Task: estimate the r2SCAN+rVV10 result for Br6K2Te (space group P4/mnc).
Answer: hole effective mass mh* in the (001) plane 1.8 m₀ and hole eff. mass (c direction) 2.2 m₀

Q: What does r2SCAN+rVV10 give for AgCrRb2S4 (space group Fddd)?
A: The m*h,a is 1.0 m₀.

Task: estimate the r²SCAN result for N6Sr (space group Fddd).
Answer: m*h,b 2.8 m₀, m*h,a 6.3 m₀ and hole eff. mass (c direction) 28 m₀

Task: estimate the r2SCAN+U result for CaFe3O5 (space group Cmcm).
Answer: m*h,a 5.6 m₀ and m*h,b 8.9 m₀

Q: What does r2SCAN+rVV10 give for C10H7Br5O2 (space group Cc)?
A: The m*h,a is 2.0 m₀ and the m*h,b is 28 m₀.

Q: What does r2SCAN+rVV10 give for Na2SrNpBr8 (space group P2/m)?
A: The mh* at 8° from [101] is 3.6 m₀, the mh* at 5° from [10−1] is 7.7 m₀ and the m*h,b is 34 m₀.

Task: estimate the r2SCAN+U result for MgO4V2 (space group C2/c).
Answer: hole effective mass at 6 degrees from the direction perpendicular to the bc plane 4.0 m₀, hole eff. mass (6° from c) 5.8 m₀ and m*h,b 6.4 m₀

Q: What does r²SCAN give for HgMg2S3 (space group Fdd2)?
A: The m*h,a is 0.84 m₀, the hole eff. mass (c direction) is 1.6 m₀ and the m*h,b is 8.3 m₀.

Task: estimate the r2SCAN+rVV10 result for CsDyS2 (space group R-3m).
Answer: hole effective mass mh* in the (001) plane 0.66 m₀ and hole eff. mass (c direction) 4.7 m₀

Task: estimate the r²SCAN result for N8NpSr3Th3 (space group R-3m).
Answer: hole eff. mass (c direction) 33 m₀

Q: What does r2SCAN+U give for BO3Ti (space group C2/c)?
A: The effective mass of holes normal to the (100) plane is 3.0 m₀, the hole eff. mass (c direction) is 5.9 m₀ and the m*h,b is 6.3 m₀.

Q: What does r2SCAN+rVV10 give for As2BaF12 (space group P1)?
A: The hole effective mass mh* at 10° from the (001) normal is 18 m₀.

Q: What does r2SCAN+rVV10 give for DyHoRb2Te4 (space group P2/m)?
A: The m*h,a is 0.37 m₀, the m*h,b is 0.37 m₀ and the effective hole mass along the ab-plane normal is 2.5 m₀.

Task: estimate the r2SCAN+rVV10 result for Pb2US4Br (space group C2/m).
Answer: hole effective mass at 2 degrees from the direction perpendicular to the bc plane 10 m₀, m*h,b 12 m₀ and hole eff. mass (2° from c) 35 m₀

Task: estimate the r2SCAN+rVV10 result for Br3NNdY (space group C2/m).
Answer: m*h,b 0.83 m₀

Task: estimate the r²SCAN result for O8P2Tl2Zr (space group P-3).
Answer: hole effective mass mh* in the (001) plane 3.8 m₀ and hole eff. mass (c direction) 13 m₀

Task: estimate the r²SCAN result for BaF7SbZn (space group P2_1/c).
Answer: m*h,b 2.1 m₀, m* of holes at 26° from the a-axis 2.4 m₀ and mh* along [101] 15 m₀

Task: estimate the r²SCAN result for AgCu(SO4)2 (space group R-3).
Answer: hole effective mass mh* in the (001) plane 4.7 m₀ and hole eff. mass (c direction) 3.6 m₀

Task: estimate the r2SCAN+U result for NiCoMnF6 (space group P42nm).
Answer: hole effective mass mh* in the (001) plane 3.6 m₀

Q: What does r²SCAN give for Ba4O10Sn3 (space group Cmce)?
A: The m*h,b is 3.0 m₀, the m*h,a is 5.5 m₀ and the hole eff. mass (c direction) is 7.9 m₀.

Task: estimate the r2SCAN+U+rVV10 result for Br6Fe2Li (space group C2/c).
Answer: m* of holes at 6° from the a-axis 14 m₀ and m*h,b 16 m₀

Task: estimate the r2SCAN+rVV10 result for LaP2Se6Tl (space group P2_1/c).
Answer: m* of holes at 9° from the a-axis 1.0 m₀, m*h,b 2.6 m₀ and hole effective mass mh* at 9° from the (001) normal 3.1 m₀

Q: What does r2SCAN+U+rVV10 give for NiMn2O6 (space group P-31m)?
A: The hole effective mass mh* in the (001) plane is 2.6 m₀ and the hole eff. mass (c direction) is 4.2 m₀.

Task: estimate the r2SCAN+rVV10 result for BaBiCuSe3 (space group P2_1/m).
Answer: m*h,b 0.49 m₀ and mh* at 14° from [10−1] 34 m₀

Q: What does r2SCAN+rVV10 give for ClCsFI (space group R3m)?
A: The hole effective mass mh* in the (001) plane is 2.7 m₀ and the hole eff. mass (c direction) is 1.4 m₀.

Q: What does r²SCAN give for ordered Hg0.5Zn0.5S (space group P-4m2)?
A: The hole effective mass mh* in the (001) plane is 0.62 m₀ and the hole eff. mass (c direction) is 0.74 m₀.

Q: What does r2SCAN+U give for CoCs2Li2O4 (space group P-1)?
A: The mh* (3° from b) is 5.0 m₀.

Q: What does r2SCAN+rVV10 give for GeIn2Se (space group I-42d)?
A: The hole effective mass mh* in the (001) plane is 0.57 m₀ and the hole eff. mass (c direction) is 0.74 m₀.

Q: What does r²SCAN give for EuNaO6Ti2 (space group Pmn2_1)?
A: The hole eff. mass (c direction) is 4.8 m₀, the m*h,b is 6.8 m₀ and the m*h,a is 15 m₀.

Task: estimate the r²SCAN result for F2IO2Rb (space group Pca2_1).
Answer: hole eff. mass (c direction) 1.7 m₀ and m*h,a 7.2 m₀

Task: estimate the r2SCAN+rVV10 result for C15H13ClN2O3 (space group P-1).
Answer: mh* at 9° from [110] 2.1 m₀, mh* at 17° from [1−1−1] 4.3 m₀ and hole effective mass mh* at 20° from the (001) normal 7.6 m₀

Task: estimate the r2SCAN+rVV10 result for Ga2Se3 (space group I4_1md).
Answer: hole effective mass mh* in the (001) plane 0.65 m₀ and hole eff. mass (c direction) 2.2 m₀